DFT results

PBEsol predicts that MoW4Nb [C2/m] has an elastic Debye temperature of 393.3 K.

PBEsol gives YMoN3 [P21/m] an elastic Debye temperature of 408.6 K.